Computed values

When the (Be_Ga–O_As) defect complex in cubic GaAs (charge -1, spin 1/2, about Cs symmetry, nucleus: As with 4 Ga at 2.46 Å, 6.21 Å from the atom with the most spin, mean of 2 alike) is calculated with DD-PBE0 on HSE06 geometries (remark: this charge is never the stable one; rough, as it's sensitive to the k-mesh; the sign means little, as η is near 1), the eQV_zz/h at the ⁷⁵As nucleus is -6.53 MHz.